monoclinic As2Se3 (P21/c), +0.75% biaxial strain in the (010) plane / HSE06+D3(BJ) / computed minimum vertical band gap: 2.353 eV [experimental value: unstrained As2Se3 (phase not stated): smallest direct gap = 2.0 eV (single crystal, 300 K, optical absorption)]
CoAs2 (P21/c) / mBJ (remark: doubtful: the gap is so narrow that the bands may be crossed or inverted) / computed electronic band gap: 0.13 eV [experimental value: band gap = 0.35 eV (thermal gap, approximate)]
Cs2SrOsO6 (Fm-3m), on the lattice of Rb2SrOsO6 / DD-r2SCANH / computed electronic band gap: 2.99 eV
RbZnInBr6 (P312) / DFT (PBEsol) / total (electronic + ionic) dielectric constant: 8.0
YClBr2 (C2/m), (001) biaxial strain, ε = +1.5% / PET-MAD-S 1.6+D3(BJ) (machine-learned potential) / E_strained − E_unstrained: 1.670 meV/atom / direction-averaged in-plane stress σip (positive for tension): 0.515 GPa
Co3PtN (Pm-3m), (001) biaxial strain, ε = +2% / HSE12 / computed electronic band gap: 0.00 eV
AlB2-type TiB2 (P6/mmm) / HSE06 hybrid DFT (remark: doubtful: it includes the strain energy of another functional's geometry) / formation energy: -1.16 eV per atom [experimental value: formation enthalpy = -72 kcal/mol (298 K)]
W5Al (Cmmm) / DFT (PBEsol) / volume: 15.5 Å³ per atom
SrCaPtCu (F-43m), keeping the SrCaPtAu lattice / DFT (PBEsol) / lowest q = 0 optical phonon frequency ν_opt (minus sign if imaginary): 53.54 1/cm
FeRu3Ga12 (Amm2), (001) biaxial strain, ε = +2.4% / HSE06 hybrid DFT / computed electronic band gap: 0.79 eV
Ba3SrO3 (R3m) / vdW-DF-C09 / ΔH_mix relative to Ba4O3 (P-43m) and Sr4O3 (P-43m): 4.835 meV/atom
ZrTa2Rh9 (P-3m1), [11-20] axis strained uniaxially by -1% / DFT-LDA / D(E) averaged from about 0.4 eV below to about 0.4 eV above EF: 0.709 states/eV per atom
NaAgTe (P63/mmc) / r2SCAN meta-GGA / hole effective mass (harmonic mean over directions): 0.161 m0
Ti2TaMo3 (Cmmm) / EAM (force field) (remark: without LO-TO splitting) / maximum zone-center phonon frequency (no LO-TO splitting): 284 1/cm
Ge (I4/mmm) / r2SCAN meta-GGA / D(E) averaged from about 0.2 eV below to about 0.2 eV above EF: 0.440 states/eV per atom / ⟨vF⟩: 16.59 10⁵ m/s
Rb2PdF2I2 (Pmm2) / AM05 (remark: doubtful: it includes the strain energy of another functional's geometry) / formation energy: -1.53 eV per atom
Ga2Al3PBi4 (R3m) / rSCAN (remark: doubtful: it includes the strain energy of another functional's geometry) / formation energy: -0.06 eV per atom
InGa5BP7 (R3m) / HSE12s / volume: 19.8 Å³ per atom
MgZn4S5 (R3m) / DFT (PBEsol) / formation energy: -0.92 eV per atom
KNO3 (R3m), +1% biaxial strain in the (10-10) plane / HSE06@PBE / computed minimum vertical band gap: 5.161 eV
Ti2Pt3 (C2/m) / MACE-MPA-0 (machine-learned potential) / G_Hill: 76.01 GPa / VRH Young's modulus: 203.0 GPa / Poisson's ratio (Voigt–Reuss–Hill average): 0.336 / isotropic aggregate VP: 4.606 km s⁻¹ / isotropic aggregate VS: 2.292 km s⁻¹ / ΘD (elastic): 306.2 K
Mg2Hg3Se3Te2 (R3m), (0001) biaxial strain, ε = +1.5% / PET-OMAD-S+D3(BJ) (machine-learned potential) / E_strained − E_unstrained: 3.096 meV/atom / direction-averaged in-plane stress σip (positive for tension): 1.122 GPa
BeTe (F-43m), [001] axis strained uniaxially by -0.75% / DFT (PBEsol) / volume: 22.0 Å³ per atom
Al3BP3As (Pmm2) / DFT-LDA / computed minimum vertical band gap: 0.681 eV